First-principles data

r²SCAN gives Y2NBi in P4/nmm (+6.75% shear strain between [100] and [001]) a mean nearest-neighbour (NN) spacing of 2.485 Å, a min. N–1NN distance of 2.208 Å and a distance from N to its farthest first-shell neighbor of 2.425 Å. r²SCAN gives Sc4CoAg2Ga in R-3m (on the lattice of Sc4CoCu2Ga) a mean nearest-neighbour (NN) spacing of 2.719 Å and a mean bond length between the Ag site and its 14 nearest neighbours of 2.987 Å. HSE06+D3 predicts that monoclinic C10H10Br4N2Pt in C2/m (+3% [001]/[010] shear strain) has a mean nearest-neighbour (NN) spacing of 1.346 Å, a min. H–1NN distance of 1.030 Å and a distance from H to its farthest first-shell neighbor of 1.082 Å. r²SCAN predicts that a sheet of tungsten disulfide (biaxially strained in plane by +1%) has a mean nearest-neighbour (NN) spacing of 2.417 Å, a vertical distance between the top and bottom atoms of 3.098 Å, a min. S–1NN distance of 2.417 Å and a distance from S to its farthest first-shell neighbor of 2.417 Å. r²SCAN predicts that rhombohedral CdZnSSe in R3m (+3.38% [1-100]/[0001] shear strain) has a mean nearest-neighbour (NN) spacing of 2.437 Å, a min. S–1NN distance of 2.322 Å and a distance from S to its farthest first-shell neighbor of 2.524 Å. r²SCAN predicts that V3Co7 in C2/m (+1% biaxial strain in the (100) plane, other dimensions held) has a mean nearest-neighbour (NN) spacing of 2.431 Å, a min. V–1NN distance of 2.396 Å and a distance from V to its farthest first-shell neighbor of 2.744 Å. GGA-PBEsol predicts that tetragonal NbAu2Co in P4/mmm (keeping the NbIr2Co lattice) has a mean nearest-neighbour (NN) spacing of 2.680 Å and a mean bond length between the Au site and its 12 nearest neighbours of 2.686 Å. HSE predicts that orthorhombic LiSb3O4Br2 in Amm2 (+2% biaxial strain parallel to (100), zero out-of-plane strain) has a mean nearest-neighbour (NN) spacing of 2.352 Å, a min. Br–1NN distance of 3.225 Å and a distance from Br to its farthest first-shell neighbor of 4.523 Å. GGA-PBEsol gives MnFe5Cd4 in P4/mmm (on the lattice of MnFe5Ga4) a mean nearest-neighbour (NN) spacing of 2.425 Å and an average distance from the Cd site to its first coordination shell of 2.590 Å. r²SCAN predicts that monoclinic Au5Al2 in C2/c (keeping the Cd5Al2 lattice) has a mean nearest-neighbour (NN) spacing of 2.631 Å and a mean bond length between the Au site and its 12 nearest neighbours of 3.148 Å. HSE gives monoclinic NaInCr2O8 in C2/m (keeping the NaGaCr2O8 lattice) a mean nearest-neighbour (NN) spacing of 1.718 Å and a mean bond length between the In site and its 6 nearest neighbours of 2.128 Å. HSE predicts that orthorhombic GeSiO4 in Cmmm (keeping the SnSiO4 lattice) has a mean nearest-neighbour (NN) spacing of 1.883 Å and a mean bond length between the Ge site and its 6 nearest neighbours of 1.962 Å. r²SCAN gives CdSc2SiO6 in R3 (on the lattice of CdIn2SiO6) a mean nearest-neighbour (NN) spacing of 1.920 Å. r²SCAN gives tetragonal IrSn2 in I4/mcm (keeping the CoSn2 lattice) a mean nearest-neighbour (NN) spacing of 2.732 Å and a mean bond length between the Ir site and its 10 nearest neighbours of 2.735 Å. GGA-PBEsol gives hexagonal manganese selenide in P63/mmc (spin spiral, turn angle 90°) a mean nearest-neighbour (NN) spacing of 2.589 Å. HSE06+D3 gives hexagonal HgP2 in P63/mmc (+3% biaxial strain parallel to (0001), zero out-of-plane strain) a mean nearest-neighbour (NN) spacing of 2.627 Å, a min. Hg–1NN distance of 3.345 Å and a distance from Hg to its farthest first-shell neighbor of 3.671 Å.